Computed values

* Rb2CuSb (space group Cmcm), temperature: 300, doping: 18: r2SCAN with spin-orbit coupling m_c* (electrons, n = 10¹⁸ cm⁻³, T = 300 K) 0.50 m₀, maximum n-type power factor at room temperature (τ = 10 fs) 3.7 μW/(cm K²), n-type PF_max (best axis, 300 K, τ = 10 fs) 5.5 μW/(cm K²), inertial effective mass at room temperature for hole doping of 10¹⁸ cm⁻³ 3.23 m₀, maximum p-type power factor at room temperature (τ = 10 fs) 11.1 μW/(cm K²), (S²σ)_max for hole doping along the highest-PF axis (CRTA, τ = 10 fs, T = 300 K) 24.2 μW/(cm K²)
* BiHgO2Br (space group C2/c), temperature: 300, doping: 18: DFT (r2SCAN) m_c* (electrons, n = 10¹⁸ cm⁻³, T = 300 K) 0.45 m₀, electron complexity factor at n = 10¹⁸ cm⁻³ and T = 300 K 1.1, n-type PF_max (best axis, 300 K, τ = 10 fs) 5.4 μW/(cm K²), inertial effective mass at room temperature for hole doping of 10¹⁸ cm⁻³ 1.28 m₀, N_v*K* at room temperature and a hole density of 10¹⁸/cm³ 2.9, (S²σ)_max for hole doping along the highest-PF axis (CRTA, τ = 10 fs, T = 300 K) 23.2 μW/(cm K²)